PBE gives chalcopyrite InCuSe2(110) in I-42d (6.2 Å thick film) a surface energy of 0.30 J/m2.

PBE gives a (110) slab of Fe-Co-Pt compound FeCoPt2 in Pmmm (8.8 Å thick film) (remark: doubtful: the reference from which the result counts may be unsound) a surface energy of 0.58 J/m2.

PBEsol gives the (110) surface of chalcopyrite CuGaSe2 in I-42d (7.9 Å film) a surface energy of 0.43 J/m2.

MEAM (force field) predicts that a (11-20) slab of Ni-Pt compound NiPt in P-6m2 (6.8 Å thick film) has a surface energy of 2.01 J/m2.

PBE gives the (0001) surface of WSn2 in P6222 (10.0 Å film) a surface energy of 0.86 J/m2.

PBE gives a (100) slab of Ta-W compound Ta2W in Fmmm (4.8 Å thick film) (remark: doubtful: it includes the strain energy of another functional's geometry) a surface energy of 3.08 J/m2.

PET-OMAD-S (machine-learned potential) gives the (111) surface of Sn in Fm-3m (8.2 Å film) a surface energy of 0.37 J/m2. When Sn (I41/amd) is measured, the mean surface energy is 0.685 J/m² (solid-vapour, at the melting point).

r²SCAN+SOC gives the (0001) surface of C40 TaSi2 in P6222 (11.0 Å film) (remark: doubtful: it includes the strain energy of another functional's geometry) a surface energy of 2.52 J/m2.

PET-OMAD-S (machine-learned potential) gives the (100) surface of Mg5ZnO6 in C2/m (6.3 Å film) a surface energy of 0.96 J/m2.

SevenNet-l3i5+D3(BJ) (machine-learned potential) predicts that the (001) surface of InNbO4 in P2/c (7.8 Å film) has a surface energy of 1.43 J/m2.

PBE predicts that a (11-20) slab of Pd-Au compound PdAu in P-6m2 (7.0 Å thick film) (remark: doubtful: it includes the strain energy of another functional's geometry) has a surface energy of 1.24 J/m2.

r²SCAN predicts that a (110) slab of molybdenum nickel silicide MoNiSi in F-43m (5.9 Å thick film) (remark: doubtful: it includes the strain energy of another functional's geometry) has a surface energy of 1.88 J/m2.

PBEsol gives NbTaAsP(100) in Imm2 (5.0 Å thick film) a surface energy of 2.71 J/m2.

MACE-MPA-0 (machine-learned potential) predicts that BN(110) in F-43m (5.1 Å thick film) has a surface energy of 2.63 J/m2.

PET-OMAD-S+D3(BJ) (machine-learned potential) gives a (100) slab of sodium vanadium oxide Na3VO4 in I-42m (12.5 Å thick film) a surface energy of 1.06 J/m2.

PW91 predicts that CaSrSTe(11-20) in R3m (6.6 Å thick film) (remark: doubtful: it includes the strain energy of another functional's geometry) has a surface energy of 0.76 J/m2.

PBEsol predicts that a (10-10) slab of Co-Pd compound CoPd in R-3m (3.8 Å thick film) has a surface energy of 2.11 J/m2.

SevenNet-0 (machine-learned potential) predicts that Al4GeO8(001) in C2/m (22.8 Å thick film) has a surface energy of 1.33 J/m2.

PBEsol predicts that the (10-10) surface of LuF3 in P-3m1 (6.6 Å film) (remark: doubtful) has a surface energy of 0.34 J/m2.

PW91 predicts that a (11-20) slab of hafnium molybdenum nitride HfMoN2 in P-6m2 (7.2 Å thick film) (remark: doubtful: it includes the strain energy of another functional's geometry) has a surface energy of 1.40 J/m2.

MACE-MPA-0 (machine-learned potential) predicts that the (10-10) surface of H4NF in P63mc (3.8 Å film) has a surface energy of 0.32 J/m2.

LDA predicts that a (110) slab of Ni-Ag compound NiAg3 in P4/mmm (8.0 Å thick film) (remark: doubtful: it includes the strain energy of another functional's geometry) has a surface energy of 1.51 J/m2.

PBEsol gives a (10-10) slab of molybdenum niobium arsenide MoNbAs2 in P-3m1 (11.5 Å thick film) a surface energy of 1.56 J/m2.

PBE predicts that the (110) surface of zinc-blende HgSe in F-43m (19.9 Å film) has a surface energy of 0.14 J/m2.